DFT results

When O diffusion in bulk Ir is calculated with PBEsol (remark: the same calculation in r2SCAN missed its lab check), the activation energy including any defect formation is 2.65 eV.
We ran RPBE on Mo diffusion along the (10-13)[1-210] symmetric tilt grain boundary in hcp Ru (remark: the same calculation in r2SCAN missed its lab check) and found that its activation energy including any defect formation (along [1-210]) is 3.06 eV, its activation energy including any defect formation (along [30-3-2]) is 4.48 eV, its activation energy in the easiest direction minus the bulk's is -1.84 eV and its activation energy in the easiest direction minus the bulk's, plus the segregation energy is -2.07 eV.
When Ru diffusion along the fcc Rh Σ3[1-10](111) STGB is calculated with r2SCAN (remark: this method missed its lab check), the activation energy including any defect formation (along [1-10]) is 3.52 eV and the activation energy including any defect formation (along [11-2]) is 3.52 eV.
When P diffusion along the Σ11 (113)[1-10] symmetric tilt grain boundary in fcc Cu is calculated with r2SCAN (remark: this method missed its lab check), the activation energy including any defect formation (along [1-10]) is 1.33 eV, the activation energy including any defect formation (along [33-2]) is 1.56 eV, the activation energy in the easiest direction minus the bulk's is -0.18 eV and the activation energy in the easiest direction minus the bulk's, plus the segregation energy is -0.42 eV.
We ran RPBE on Bi hopping along the Cu/TiN coincidence interface (Cu(111) ∥ TiN(111), Ti-terminated) (4:3 surface unit cells, twist angle 30°, in-plane strain in TiN of -2.4% and -2.4%) (remark: the same calculation in r2SCAN missed its lab check; an idealized interface) and found that its activation energy including any defect formation (along [-101]) is 0.80 eV, its activation energy including any defect formation (along [1-21]) is 0.80 eV, its activation energy in the easiest direction minus the bulk's is -0.47 eV and its activation energy in the easiest direction minus the bulk's, plus the segregation energy is -0.94 eV.
We ran RPBE on lateral Cl transport along the coincidence interface of the (111) face of Ir with the Si-terminated (111) face of 3C-SiC (4:3 surface unit cells, twist angle 30°, in-plane strain in SiC of 1.9% and 1.9%) (remark: the same calculation in r2SCAN missed its lab check; an idealized interface) and found that its activation energy including any defect formation (along [-101]) is 3.45 eV, its activation energy including any defect formation (along [1-21]) is 3.45 eV, its activation energy in the easiest direction minus the bulk's is 0.47 eV and its activation energy in the easiest direction minus the bulk's, plus the segregation energy is -1.78 eV.
We ran PBEsol on Cl diffusion along the Σ7 (321)[-111] symmetric tilt grain boundary in bcc Mo (remark: the same calculation in r2SCAN missed its lab check) and found that its activation energy including any defect formation (along [-111]) is 0.63 eV, its activation energy including any defect formation (along [1-45]) is 3.12 eV, its activation energy in the easiest direction minus the bulk's is -2.54 eV and its activation energy in the easiest direction minus the bulk's, plus the segregation energy is -4.49 eV.
When lateral Co transport along the coincidence interface of the (111) face of Cu with the Si-terminated (111) face of 3C-SiC (13:9 surface unit cells, twist angle 13.9°, in-plane strain in SiC of -1.4% and -1.4%) is calculated with r2SCAN (remark: this method missed its lab check; an idealized interface), the activation energy including any defect formation (along [-101]) is 2.00 eV, the activation energy including any defect formation (along [1-21]) is 2.00 eV, the activation energy in the easiest direction minus the bulk's is 0.02 eV and the activation energy in the easiest direction minus the bulk's, plus the segregation energy is -0.24 eV.
When P diffusion along the coincidence interface of Cu(111) with bcc Ta(110) (commensurate 14:10 supercell, rotated 10.2°, with Ta strained 3.1%/-2.7%) is calculated with PBEsol (remark: the same calculation in r2SCAN missed its lab check; an idealized interface), the activation energy including any defect formation (along [-101]) is 1.37 eV, the activation energy including any defect formation (along [1-21]) is 1.37 eV, the activation energy in the easiest direction minus the bulk's is -0.27 eV and the activation energy in the easiest direction minus the bulk's, plus the segregation energy is -0.92 eV.